RPBE run on Mg at the bcc Mo Σ5 (310)[001] symmetric tilt GB, one solute per 0.78 nm² of boundary area (remark: the same calculation in r2SCAN missed its lab check) finished: segregation energy from a substitutional site in bulk Mo (negative if bound) (most stable site) = -0.22 eV
RPBE run on single Ru adatom on Rh(111) covered by one pseudomorphic Ir layer (remark: not checked against measurements; functionals disagree on its spin; the added element's arrangement is assumed) finished: hopping diffusion barrier in the easiest direction = 0.285 eV
PBE0-D3(BJ) run on gas-phase reaction AlH3(NMe3) → AlH2(NMe3) + H finished: Al-H distance to the leaving ligand in the reactant = 1.605 Å, total Wiberg-Mayer bond order to the leaving ligand = 0.91, relaxed force constant of the bond that breaks = 190 N/m, Bader charge on the leaving ligand in the reactant = -0.76 e, electronic dissociation energy to unrelaxed fragments = 364 kJ/mol
rev-vdW-DF2 run on adsorbed layer of (CH3)3CN on Si-terminated TaSi2(10-12), in-plane cell area 1.53 nm² (remark: not checked against measurements; the surface itself rearranges; may be far too high, as forms that rebuild the surface were set aside) finished: mean formation energy per adsorbate (4.6 per nm², against CH4(g), NH3(g) and H2(g)) = 2.83 eV
transition-state theory on ωB97M-V//r2SCAN+rVV10 run on amorphous Ta2O5 surface with an OH density of 4.7 nm⁻², tricarbonyl(trimethylenemethane)ruthenium adsorbed on a full inhibitor layer of trimethoxy(propyl)silane (bound by Si(nPr)(OMe)3 + H* → SiC5H13O2* + CH4O; 1.6 per nm²), less one molecule per cell,, lateral cell area 1.27 nm², under 10 Pa of gas (remark: not checked against measurements; one patch of a glass that a learned potential made; the slab has a lower form; with estimated vibrations) finished: log10 of the equilibrium fractional coverage by the intact molecule, ignoring reactions (250 °C) = -7.1
HSE06 ΔSCF on r2SCAN+rVV10 geometries run on OH-terminated amorphous SiO2 (4.1 OH nm⁻²), N atom (in a molecule with no bond to the surface; bonded to 2 C and Ta; accepting an H bond from O) of intact adsorbed Ta(NMe2)5, adsorbed at a surface density of 0.69 × 10¹⁴ per cm² (remark: not checked against measurements; one small patch, and a learned potential made the glass; the surface is metastable, as it has a lower form; at best metastable, as a reacted form is lower) finished: core-level N 1s binding-energy shift (relative to N bonded to 2 C and Ta in gaseous Ta(NMe2)5, 1.45, 1.45 and 1.98 Å from its heavy neighbours) = 0.39 eV
detailed balance with unit sticking on RPBE//rev-vdW-DF2 run on NH3 on Ni/Si-terminated NiSi(111) (remark: the same calculation in rev-vdW-DF2 missed its lab check on binding energies) finished: log10 of the desorption rate constant in s⁻¹ (200 °C) = 8.9, log10 of the desorption rate constant in s⁻¹ (300 °C) = 10.0, log10 of the desorption rate constant in s⁻¹ (400 °C) = 10.8
PBE0-D3(BJ)//ωB97X-D3(BJ) run on the gas-phase dissociative ionization e⁻ + AuCl(CO) → Au(CO) + Cl⁺ + 2 e⁻ (remark: not checked against measurements) finished: thermochemical threshold energy at 0 K = 17.59 eV
HSE06-D3//r2SCAN+rVV10 run on atomic N adsorbed on fluorinated β-Ga2O3(010), with 2.9 terminal F and 8.7 bridging F per nm², adsorbate surface density 0.73 × 10¹⁸ m⁻² (remark: not checked against measurements; the surface is metastable, as it has a lower form; a bond of the surface opens) finished: adsorption energy (negative if bound) = -1.20 eV, adsorption energy (against half a free N2 molecule) = 3.70 eV
PBE0-D3(BJ)//ωB97X-D3(BJ) run on reaction WCl5(OH2)(g) + e⁻ → WCl5⁺(g) + H2O(g) + 2e⁻ (remark: not checked against measurements) finished: thermochemical threshold energy at 0 K = 9.14 eV
RPBE//r2SCAN+rVV10 run on rearranged OH-bearing amorphous InGaZnO4 slab with 6.9 Br atoms per nm² in place of OH, removal of one surface atom as GaBr3(g), surface area of 1.16 nm² per cell (remark: not checked against measurements; a rebuilt layer, which a real surface needn't reach; an upper bound; one patch of a glass that a learned potential made) finished: removal energy (at the easiest site found, with any ligands taken from the surface) = 0.55 eV
HISS run on baddeleyite-type hafnia, strontium substitutional on hafnium, spin state with total moment 0 μB for defect charge 0 and 1 μB for defect charge -1, metastable form of the defect at charge 0 (remark: one charge is never the lowest (negative U); such values missed their lab check) finished: effective phonon energy (charge 0, along the 0/-1 configuration coordinate) = 45 meV, relaxation energy (charge -1, from the geometry of charge 0) = 4.72 eV, Huang Rhys factor (charge -1, from the geometry of charge 0) = 150, effective phonon energy (charge -1, along the 0/-1 configuration coordinate) = 30 meV
ωB97M-V//ωB97X-D3(BJ) run on gas-phase EI fragmentation pathway RuF2(OH) + e⁻ → RuF(OH) + F⁺ + 2e⁻ (remark: not checked against measurements) finished: thermochemical threshold energy at 0 K = 20.95 eV
HSE06 (relaxed in HSE06) run on one added water molecule (whole or as two hydroxyls) in amorphous Ga-Zn oxide (Ga:Zn = 1:5), at a site beside a void where it rests at charge 0 as two hydroxyls, with O bonded to Ga at 1.90 Å, Zn at 2.01 Å, Zn at 2.10 Å, and O bonded to Zn at 1.95 Å, Zn at 2.06 Å (remark: a learned potential made the glass; not checked against measurements, and a related check on crystals missed; one site in one model; includes a lasting rearrangement of the glass) finished: energy as two hydroxyls less that as the whole molecule = -0.53 eV
DFT-HSE06 run on molybdenite (molybdenum disulphide) (P63/mmc), niobium substitutional on molybdenum (remark: this method missed its lab check) finished: highest stable charge = 0.00 e, lowest stable charge = -1 e
PW6B95-D3(BJ)//ωB97X-D3(BJ) run on intermediate in the gas-phase oxidative addition of H2 to IrCl3 to give IrH2Cl3, on the triplet surface, with both reactant-side and product-side bonds (remark: not checked against measurements; strong spin-orbit coupling is left out) finished: enthalpy at 298 K relative to the separated reactants = -58.2 kJ/mol